Simulation summary

| compound | case | theory | shortest O-Ru distance (adsorbate O, surface Ru) [Å] |
|---|---|---|---|
| single O atom on the Ru(0001) surface bearing 1.9 CH3C5H4 per nm² | 1.59 nm² cell | rev-vdW-DF2 | 1.99 |